Simulation summary

Crystal & Symmetry & System & Method & Surface energy [J/m²] \\
\hline
gallium aluminum phosphide (Ga$_{2}$AlP$_{3}$) & I$\bar{4}$m2 & (100) face, 5.8 Å slab & DFT (PBEsol) & 0.98 \\
scandium tantalum niobium oxide (Sc$_{2}$TaNbO$_{8}$) & Immm & (001) face, 3.4 Å slab & r2SCAN meta-GGA & 1.07 \\